Computed values

K2Fe2VO5(PO4) (space group C2/m) | r2SCAN+U | lead of parallel spins over the best other order -27 meV per magnetic atom
LaScSb (space group I4/mmm) | r2SCAN+rVV10 | lead of parallel spins over the best other order 5.6 meV per magnetic atom
BaCoRuO5 (space group P4_2/mmc, #131) | r2SCAN meta-GGA | lead of parallel spins over the best other order -157 meV per magnetic atom
TaNb3V2Se16S2 (space group Pm, #6) | r2SCAN+rVV10 | lead of parallel spins over the best other order -15 meV per magnetic atom
YCoGe (space group P4/nmm, #129) | r2SCAN meta-GGA | lead of parallel spins over the best other order -39 meV per magnetic atom
MgNiFeSnSe4 (space group Pm) | r2SCAN+rVV10 | lead of parallel spins over the best other order -89 meV per magnetic atom
Li27Mg6Mn5N22 (space group P1, #1) | r2SCANh (remark: the magnetic order is undecided) | lead of parallel spins over the best other order 5 meV per magnetic atom
SrCo6O11 (space group P6_3/mmc, #194) | r2SCAN+U | lead of parallel spins over the best other order -4.9 meV per magnetic atom
Sr2BiFeO6 (space group P21/c) | r2SCAN+U | lead of parallel spins over the best other order -80 meV per magnetic atom
Mn2CuGa (space group P4/mmm, #123) | r2SCAN meta-GGA | lead of parallel spins over the best other order -18.4 meV per magnetic atom
Ti4NbAl (space group P2_1/m, #11) | r2SCAN meta-GGA (remark: the magnetic order is undecided) | lead of parallel spins over the best other order -2 meV per magnetic atom
ErNi2ScO5 (space group P-1, #2) | r2SCAN+U (remark: 4f moments left out) | lead of parallel spins over the best other order -59 meV per magnetic atom
Cu2O(SO4) (space group C2/c, #15) | r2SCAN+U | lead of parallel spins over the best other order -12 meV per magnetic atom
Hf6Ge (space group Cmcm, #63) | r2SCAN meta-GGA (remark: the magnetic order is undecided) | lead of parallel spins over the best other order -4 meV per magnetic atom
Li3Mg2Ni2RuO8 (space group Fmm2) | r2SCAN+U | lead of parallel spins over the best other order -39 meV per magnetic atom
CdMn3Ti2O8 (space group Imm2) | r2SCAN+U | lead of parallel spins over the best other order -30 meV per magnetic atom
TaMoCo4ZnGa (space group P4/mmm, #123) | r2SCAN meta-GGA | lead of parallel spins over the best other order 100 meV per magnetic atom
Sc3Co3Ge2As (space group P-62m, #189) | r2SCAN meta-GGA (remark: the magnetic order is undecided) | lead of parallel spins over the best other order -3 meV per magnetic atom
VOF (space group P-1, #2) | r2SCAN+U (remark: the magnetic order is undecided) | lead of parallel spins over the best other order -49 meV per magnetic atom
MgTi3O6 (space group Ia-3, #206) | r2SCAN meta-GGA (remark: the magnetic order is undecided) | lead of parallel spins over the best other order 1.4 meV per magnetic atom
CoOF (space group Pmn2_1, #31) | r2SCAN meta-GGA | lead of parallel spins over the best other order -188 meV per magnetic atom
Sr6LaCuAl4Os4O24 (space group P1, #1) | r2SCAN+U | lead of parallel spins over the best other order -80 meV per magnetic atom
Y4MnN5 (space group C2/m, #12) | r2SCAN meta-GGA | lead of parallel spins over the best other order -247 meV per magnetic atom
Y2ZnRuO6 (space group P2_1/c, #14) | r2SCAN meta-GGA | lead of parallel spins over the best other order -3.6 meV per magnetic atom